compound & theory & remark & formation energy relative to Ti(s), CH₄(g), H₂O(g), NH₃(g) and H₂(g) [eV] \\
\hline
Ti(CH3CH(CH3)OH)(CH3CH(CH3)O)2(NH) adsorbed on N/Ti-terminated TiN(100) & rev-vdW-DF2 & this method missed its lab check & 0.48 \\